r²SCAN run on melt-quenched amorphous InGaZnO4 (quench rate 3 K/ps), O atom (bonded to 1 In, 1 Ga and 2 Zn; 3.57 Å from the defect) at an O vacancy (charge 0; the missing O was bonded to 1 In, 1 Ga and 2 Zn; nearest metals Zn at 1.4 Å, Zn at 1.7 Å, In at 2.3 Å, Ga at 2.7 Å and Ga at 3.1 Å) (remark: such values missed their lab check; a learned potential made the glass; includes a lasting rearrangement of the glass) finished: ¹⁷O C_Q = -4.01 MHz, quadrupolar asymmetry parameter η_Q = 0.25